Calculated properties

At the HSE06 ΔSCF on r²SCAN geometries level, a Bi substitutional on Al in rhombohedral perovskite LaAlO3 (charge 0, atom: Bi with 6 O at 2.19 to 2.20 Å, part of the defect) (remark: such values missed their lab check, which had only other elements; the frozen core may make Bi's shifts too large) shows a ΔEB(Bi 4f) relative to Bi_Al (q = +2) of -1.83 eV.